{"compound": "clean amorphous Al2O3", "system": "surface Al atom (bonded to 5 O; 2.5 Å below the adsorbate-free surface's top heavy atom) beside intact adsorbed RuCp2, 0.90 nm⁻² coverage", "method": "r²SCAN+rVV10", "remark": "one small patch, and a learned potential made the glass; a bond of the surface opens", "length of the shortest aluminum–oxygen bond [Å]": 1.77, "longest Al–O bond length [Å]": 2.11}
{"compound": "a-SiO2 terminated by OH at an areal density of 4.1 nm⁻²", "system": "band of the rock of CH3 bonded to N (mixed with the antisymmetric N-C stretch of CH3 bonded to N; the 4th highest in wavenumber of 4 such; 4 modes per cell) at the reacting site after the step O-H* + SiMe2(NMe2)2 → O-SiMe(NMe2)2* + CH4, cell covering 1.5 square nanometres", "method": "r²SCAN+rVV10", "remark": "one small patch, and a learned potential made the glass; the product may have lower forms", "relative contribution of the named vibration to the band [%]": 78}
{"compound": "wurtzite AlN", "system": "carbon dopant on an aluminum site (C_Al), charge +2, Cs symmetry, local vibrational mode: the 2nd highest of 3", "method": "PBEsol at r²SCAN's lattice", "harmonic wavenumber ν̃ [cm⁻¹]": 1102}
{"compound": "TiSi", "space_group": "Pnma", "system": "Br migration by the interstitial mechanism, at rest Br takes a site of Si and pushes that atom out, in the fastest direction, along [010], under 1 bar each of HBr and H2, as if the solution stayed dilute and no compound formed", "method": "PBEsol + harmonic transition-state theory on rescaled r²SCAN geometries and vibrations", "remark": "not checked against measurements; the lowest interstitial has a host atom off its site, which may take a high barrier to reach; in the undisturbed crystal it would dissolve less, bind to vacancies more strongly and perhaps move faster; the small cell strains the interstitial, raising its energy; the small cell strains the saddle, raising its energy; one saddle of the network is mostly a move of host atoms, with an assumed prefactor; reaching this path from the most stable site may cost more", "log₁₀ of the permeability Φ (atoms m⁻¹ s⁻¹) at 100 °C": -91.0, "log₁₀ of the permeability Φ (atoms m⁻¹ s⁻¹) at 400 °C": -43.1, "log₁₀ of the permeability Φ (atoms m⁻¹ s⁻¹) at 800 °C": -20.8}
{"compound": "bare RuO2(110) surface", "system": "ordered monolayer of the amine C4H11N (R-NH2 → RNH2*, R = butyl), coverage 5.1 molecules nm⁻², 2 per surface cell", "method": "rev-vdW-DF2", "remark": "this kind of calculation missed its lab check; r2SCAN+rVV10's magnetism here may be an artefact; without spin, though the layer may be magnetic", "monolayer thickness (top atom of the uncoated surface to top atom of the molecules, excluding H) [Å]": 5.6}
{"compound": "ordered GeSe0.25S0.75", "space_group": "P-1, No. 2", "system": "yttrium dopant on a germanium site (Y_Ge), chemically ordered alloy, 2i site, 3 S neighbors, mean bond length 2.44 Å", "method": "DD-RSH-CAM", "remark": "a further charge may be stable; this method missed its lab check", "highest stable defect charge state [e]": 1, "lowest stable charge state [e]": 0.00}
{"compound": "elementary step Al(CH3)F2* + * → AlF2* + CH3* on Pt(111)", "method": "r²SCAN+rVV10//rev-vdW-DF2", "remark": "this method puts whole depositions too far uphill; a bond is so stretched that an adsorbate may be little more than its pieces", "ΔE of reaction with adsorbates at infinite separation [eV]": -0.32}
{"compound": "m-O2Zr", "system": "germanium–niobium defect pair (Ge_Zr–Nb_Zr), lowest formation energy configuration for each q", "method": "HSE06 hybrid DFT", "remark": "its two charges lie on unlike sites or axes; not checked against measurements", "(+1/-1) charge transition level above the VBM at -1.5% hydrostatic volume change [eV]": 3.799, "(+1/-1) charge transition level above the VBM at +1.5% hydrostatic volume change [eV]": 3.582, "ε(+1/-1) − E_VBM at -2% biaxial (001) strain [eV]": 4.077, "ε(+1/-1) − E_VBM at +2% biaxial (001) strain [eV]": 3.377, "(+1/-1) charge transition level above the VBM at -1% strain under uniaxial stress along [100] [eV]": 3.756, "(+1/-1) charge transition level above the VBM at +1% strain under uniaxial stress along [100] [eV]": 3.604}
{"compound": "a shorted capacitor of monoclinic (P21/c) ZrO2 (001) between Ir(110) electrodes", "system": "8 cation planes thick, clamped to the polar phase's lattice, twofold axis a along the polar phase's long axis, fcc Ir strained to fit the film, abrupt single-domain model, at the narrower of its two interfaces", "method": "r²SCAN+rVV10", "remark": "not checked against measurements", "areal density of contacts between oxygen in the film and iridium in the electrode [per nm²]": 7.5, "minimum O(film)–Ir(electrode) interatomic distance d_min [Å]": 1.99, "average O(film)–Ir(electrode) bond length [Å]": 2.06, "areal density of contacts between zirconium in the film and iridium in the electrode [per nm²]": 17.5, "minimum Zr(film)–Ir(electrode) interatomic distance d_min [Å]": 2.88, "average Zr(film)–Ir(electrode) bond length [Å]": 3.22}
{"compound": "baddeleyite-type HfO2", "system": "magnesium–tungsten defect pair (Mg_Hf–W_Hf), lowest formation energy configuration for each q", "method": "DD-r²SCAN", "remark": "the supercell may bias an open shell's anisotropy; not checked against measurements", "minimum principal component of the elastic dipole tensor, charge state -2, Fermi level at the valence band maximum (positive for expansion) [eV]": -7.6, "elastic dipole tensor, middle principal component, q = -2, EF at VBM, positive if the defect expands the lattice [eV]": -2.3, "highest elastic dipole principal value for the defect with charge -2, Fermi level at the top of the valence band (expansion positive) [eV]": 5.0}
{"compound": "atomic-H-covered Al/Cu-terminated η2-CuAl(001) surface (axes b < c < a)", "system": "1.23 nm² of surface per periodic cell", "method": "rev-vdW-DF2", "remark": "the surface itself rearranges; at best metastable in rev-vdW-DF2; may be far too high, as forms that rebuild the surface were set aside", "surface work function at 23.5 adsorbates/nm² [eV]": 4.92, "layer-averaged Bader charge of the adsorbates at a surface density of 23.5 nm⁻² [e]": -0.62}
{"compound": "β-Si3N4(0001) surface bearing 6.0 OH and 6.0 NH per nm², with 5.3 HCl per nm² adsorbed", "system": "simulation cell with a 1.50 nm² cross-section parallel to the surface", "method": "r²SCAN+rVV10", "remark": "a rebuilt layer, which a real surface needn't reach; the starting surface has a lower form", "⟨q_Bader⟩ before modification, lifted surface N bonded to 3 added H [e]": -2.01, "final mean Bader charge on lifted surface N with 3 bonds to added H [e]": -1.13}
{"compound": "Ge-substituted AlSb (F-43m, Sb-site dopant fraction 6.25%, dopant concentration 1.1×10²¹ cm⁻³)", "system": "periodically repeated neutral impurity, at the pure host's r2SCAN+rVV10 lattice constants, SOC not included", "method": "HSE06 on r²SCAN geometries", "remark": "not checked against measurements", "depth of EF below the valence-band edge for rigid undoped-host bands with the same hole count [eV]": 0.277, "N(EF) of the undoped host with rigid bands at the same hole concentration [per eV per cm³]": 6.1e+21}
{"compound": "the aqueous cleavage of the Mo-O bond of MoO2(OH)-OMoO2OH (a cluster model of MoO3) by F⁻", "system": "4 further explicit waters, etchant at 1 mol/L, a path on which the metal first binds the new group", "method": "r²SCAN-D4/SMD//B3LYP-D4", "remark": "this method missed its lab check; the metal has fewer neighbors than in many solids, so may react far more easily than its film; the metal may hold too few waters; ωB97M-V's barriers on metals are below measured ones; forms with a further bridge, which can be much lower, were left out", "Gibbs free energy of activation ΔG‡ at 25 °C for the greatest climb from the reactants or any previously reached minimum [kJ/mol]": 28.5, "log10 of the Eyring rate constant per bond (s⁻¹) at 25 °C and 1 M etchant": 7.8}
{"compound": "ZnO (wurtzite), Mn content 4.17% of cation sites", "system": "fully relaxed, single Zn46Mn2O48 SQS", "method": "GGA-PBEsol", "remark": "not checked against measurements", "lattice parameter a [Å]": 3.233, "c lattice parameter [Å]": 5.222}
{"compound": "4H-CSi", "space_group": "P6_3mc, No. 186", "system": "ruthenium dopant on a silicon site (Ru_Si), 4H polytype, silicon h site, +1 charge state with 1 unpaired spin, defect density 1e20 cm⁻³, without electron-phonon scattering", "method": "r²SCAN + T-matrix and Boltzmann transport", "remark": "this method missed its lab check on dopants that give free carriers; leaves out scattering by the defect's spin or reorientation; rough, as its electronic state depends on the k-points; sensitive to a small gap between the defect's levels", "average mass-only phonon-defect scattering rate at 2 THz [ns⁻¹]": 0.59, "average mass-only phonon-defect scattering rate at 3 THz [ns⁻¹]": 4.2, "average mass-only phonon-defect scattering rate at 4 THz [ns⁻¹]": 24, "average mass-only phonon-defect scattering rate at 6 THz [ns⁻¹]": 360, "average mass-only phonon-defect scattering rate at 8 THz [ns⁻¹]": 90, "average mass-only phonon-defect scattering rate at 12 THz [ns⁻¹]": 63}
{"compound": "In-Ga-O in the amorphous phase (In:Ga at. ratio 1:2)", "system": "O atom (bonded to 1 In and 2 Ga; 3.64 Å from the defect) at interstitial H (charge +1; as a hydroxyl; nearest metals Ga at 2.3 Å, In at 2.4 Å, In at 2.6 Å, Ga at 2.7 Å and In at 2.9 Å)", "method": "r2SCAN meta-GGA", "remark": "such values missed their lab check; a learned potential made the glass; the sign means little, as η is near 1", "nuclear quadrupole coupling constant C_Q of ¹⁷O [MHz]": 4.63, "ηQ": 0.93}
{"compound": "AlNi", "space_group": "Pm-3m, No. 221", "system": "Ir randomly substituted for Ni, defect-to-lattice-site ratio 2.8:100, corresponding to 6% of the nickel positions", "method": "GGA-PBEsol", "N(EF) [states/(eV atom)]": 0.41}
{"compound": "tin substituting for zinc near the interface of amorphous Al2O3 on amorphous InGaZn4O7", "system": "d = 2.7 Å from interface 2 into a-InGaZn4O7, local coordination 4 × O", "method": "TASK", "remark": "one site in one model; the glass itself may hold the carrier; not converged with the cell's size; the same calculation in HSE06 missed its lab check", "ε(+2/0) − E_VBM, a-InGaZn4O7 [eV]": 1.53}
{"compound": "zinc-blende AlAs", "system": "beryllium–silicon defect pair (Be_Al–Si_Al), charge state 0", "method": "r2SCAN meta-GGA", "q_Bader(As) for one atom 1.3 Å from the defect center [e]": -1.59, "mean Bader charge per atom for 2 As atoms lying 3.0 Å from the defect center [e]": -1.99, "mean Bader charge per atom for 2 As atoms lying 3.1 Å from the defect center [e]": -1.66, "mean Bader charge per atom for 4 Al atoms lying 3.4 Å from the defect center [e]": 1.98, "q_Bader(As) for one atom 4.1 Å from the defect center [e]": -1.98, "q_Bader(As) for one atom 4.2 Å from the defect center [e]": -1.68}
{"compound": "amorphous In-Ga-Zn oxide (In:Ga:Zn = 2:1:1)", "system": "O atom (bonded to 2 In, 1 Ga and 1 Zn; 2.78 Å from the defect) at an O vacancy with one H 3.7 Å away (charge -1; as H on metal; the missing O was bonded to 1 In, 1 Ga and 1 Zn; the metals nearest to the vacant site are In at 2.2 Å, In at 2.6 Å, Ga at 3.3 Å, Zn at 3.6 Å and Ga at 3.8 Å)", "method": "r2SCAN meta-GGA", "remark": "such values missed their lab check; a learned potential made the glass; it may ionize in a larger cell; metals trap two of the electrons, and in HSE06 such forms are almost never as stable as charge +1; includes a lasting rearrangement of the glass", "nuclear quadrupole coupling constant C_Q of ¹⁷O [MHz]": 3.36, "ηQ": 0.54}
{"compound": "Ge-Ge bond oxidation of GeH2(OH)-GeH3 (germanium cluster model) by H2O2 with F⁻ in aqueous solution", "system": "3 additional explicit water molecules, 1 M preassociated etchant, single-step oxidation", "method": "LC-ωPBE-D3(BJ)/SMD//B3LYP-D4", "remark": "this method missed its lab check; ωB97M-V's barriers for Ge and SiGe are far above those from measured etch rates", "Gibbs free energy of activation ΔG‡ at 25 °C for the greatest climb from the reactants or any previously reached minimum [kJ/mol]": 156.3, "log10 k (Eyring, per bond, k in s⁻¹, 25 °C, 1 M preassociated etchant)": -14.6}
{"compound": "initially bare NiSi(010), in the setting Pnma, whose b is the shortest axis, after adsorbing 3.5 N per nm²", "system": "1.13 nm² cell", "method": "r²SCAN+rVV10", "remark": "a rebuilt layer, which a real surface needn't reach; from a provisional projection; the starting surface has a lower form", "mean ICOHP in the starting surface of the silicon–nickel back bonds that remain intact, surface Si subsequently bonded to 2 added N [eV]": -2.08, "mean ICOHP of the intact Si–Ni back bonds after modification, for surface Si bonded to 2 added N [eV]": -1.74}
{"compound": "amorphous In-Ga-Zn oxide (In:Ga:Zn = 3:1:1)", "system": "O atom (bonded to 2 In and 1 Ga; 3.66 Å from the defect) at an O vacancy (charge +2; the missing O was bonded to 2 In and 1 Ga; nearest metals Ga at 2.1 Å, In at 2.2 Å, In at 2.3 Å, In at 3.1 Å and Zn at 3.4 Å)", "method": "LAK on r²SCAN geometries", "remark": "such values missed their lab check; a learned potential made the glass", "nuclear quadrupole coupling constant C_Q of ¹⁷O [MHz]": 5.93}